Simulation summary

Within DFT-HSE06, orthorhombic CrLiS4U [Imma, orthorhombic] is found to have a theoretical least direct gap of 1.44 eV.
cubic Ca2Fe2O7 [Fd-3m, cubic] was studied in r2SCAN+U, where its colour CIELAB (L*) equals 69, its colour CIELAB (a*) equals 4, its colour CIELAB (b*) equals -2 and its colour CIELAB (C*) equals 5.
SrCa2Ag2 [I4/mmm] was studied in DFT-r2SCAN, where its states at the Fermi level equals 0.62 per eV per atom.
hexagonal CuGaSc [P6_3/mmc, hexagonal] was studied in DFT-r2SCAN, where its mean Bader basin volume (Sc) equals 11.3 Å³, its mean Bader basin volume (Cu) equals 17.9 Å³ and its mean Bader basin volume (Ga) equals 19.9 Å³.
Within r2SCAN+rVV10, EuHfSb2 [R-3m] is found to have a net magnetic moment of 0.0 μB/atom.
orthorhombic As4Ca2Li4Th [Immm, orthorhombic] was studied in DFT-HSE06, where its theoretical band gap equals 0.6 eV.
tetragonal MoSnV2 [P4/mmm, tetragonal] was studied in DFT-r2SCAN, where its sizes of spin moments (with spin-orbit coupling, V) equals 0.40 μB, its sizes of spin moments (with spin-orbit coupling, Mo) equals 0.18 μB and its net spin moment (with spin-orbit coupling) equals 0.63 μB per formula unit.
Within r2SCAN+rVV10, triclinic C14H18Fe [P-1, triclinic] is found to have a hole mass (at 12° from a) of 33 m_e.
Within r2SCAN+U, trigonal CeF6Fr2 [P-3m1, trigonal] is found to have an energy above hull of 0.0 meV/atom and a density of 5.89 g/cm³.
cubic PdTiZn2 [F-43m, cubic] was studied in DFT-r2SCAN, where its bulk modulus equals 144 GPa.
Within r2SCAN+U+rVV10, monoclinic BaCl6Mn [C2/c, monoclinic] is found to have a Curie temperature of 11 K, a mean field temperature of 16 K, a Curie Weiss temperature of 16 K, a magnon bandwidth of 5.4 meV, a spin wave stiffness of 17 meV Å² and an exchange stiffness of 0.10 pJ/m.
tetragonal Ni2P2Sr [I4/mmm, tetragonal] was studied in DFT-r2SCAN, where its elastic constant (C11) equals 189 GPa, its elastic constant (C12) equals 27.5 GPa, its elastic constant (C13) equals 59.8 GPa, its elastic constant (C33) equals 88.8 GPa, its elastic constant (C44) equals 46.3 GPa and its elastic constant (C66) equals 34.7 GPa.
The 121Sb Mössbauer resonance in cubic Ca4Sb3 [I-43d, cubic] was studied in r2SCAN+rVV10, where its isomer shift against InSb (Sb) equals 1.02 mm/s, its quadrupole coupling (Sb) equals -2.20 mm/s, its field gradient Vzz (Sb) equals 5.02 ×10²¹ V/m² and its field gradient's asymmetry (Sb) equals 0.00.
monoclinic N3ScW [P2_1/m, monoclinic] was studied in DFT-r2SCAN, where its bulk over shear modulus equals 1.80, its longitudinal sound speed equals 5.13 km/s, its transverse sound speed equals 2.90 km/s, its mean sound speed equals 3.22 km/s, its Debye temperature equals 403 K and its minimum lattice thermal conductivity equals 1.1 W/(m K).
Ba12Ag6Zn [Im-3] was studied in DFT-r2SCAN, where its theoretical band gap equals 0.0 eV.
Within DFT-r2SCAN, Ba3ZnGe3 [C2/m] is found to have an electrons per atom (filled shells, Ge 4p) of 3.7 and a band centre from the Fermi level (filled shells, Ge 4p) of -2.09 eV.
Within r2SCAN+rVV10, triclinic C12H23BrO3 [P-1, triclinic] is found to have an electron density of states mass of 4.8 m_e, an effective density of conduction states at 300 K of 2.7e+20 per cm³, a distance to the next conduction band of 0.57 eV, a hole mass of 22 m_e, a hole density of states mass of 11 m_e and an effective density of valence states at 300 K of 8.6e+20 per cm³.
tetragonal Ag3F2 [I4/mmm, tetragonal] was studied in DFT-r2SCAN, where its states at the Fermi level equals 0.090 per eV per atom.
SrNi2Al9 [I41/amd] was studied in DFT-r2SCAN, where its wavelength (dip in reflectance) equals 390 nm and its reflectance (dip in reflectance) equals 59 %.
monoclinic Br2Cs5H3 [C2/m, monoclinic] was studied in r2SCAN+rVV10 shifted to the HSE06 gap, where its refractive index at long wavelengths equals 1.65, its electronic permittivity equals 2.73, its refractive index at 589 nm equals 1.69, its birefringence at long wavelengths equals 0.008, its birefringence at 589 nm equals 0.008 and its Abbe number equals 24.
Within DFT-r2SCAN, post-aragonite CO3Sr (remark: elastically unstable) is found to have an elastic constant (C44) of 50.5 GPa, an elastic constant (C55) of -39.6 GPa and an elastic constant (C66) of 16.2 GPa.
Within DFT-r2SCAN, W2IrPt [Pmm2] is found to have an interband ε2 (0.5 eV) of 39, an interband ε2 (0.75 eV) of 36, an interband ε2 (1 eV) of 38, an interband ε2 (1.25 eV) of 30, an interband ε2 (1.5 eV) of 26 and an interband ε2 (2 eV) of 20.
Within DFT-r2SCAN, tetragonal Pt9RhZr2 [P4/mmm, tetragonal] is found to have an electrons per atom (filled shells, Zr 4d) of 2.9, a band centre from the Fermi level (filled shells, Zr 4d) of -3.86 eV, an electrons per atom (filled shells, Rh 4d) of 8.2, a band centre from the Fermi level (filled shells, Rh 4d) of -2.34 eV, an electrons per atom (filled shells, Pt 5d) of 8.9 and a band centre from the Fermi level (filled shells, Pt 5d) of -3.61 eV.
tetragonal BGeSe4 [I4_1/a, tetragonal] was studied in r2SCAN+rVV10, where its unscreened plasma energy of free electrons equals 3.14 eV, its least unscreened plasma energy over polarisations equals 0.25 eV, its lowest plasmon equals 1.42 eV, its width of clear window above plasmon equals 0.08 eV, its sunlight absorbed by an opaque piece equals 69 % and its daylight through a 10 nm film equals 80 %.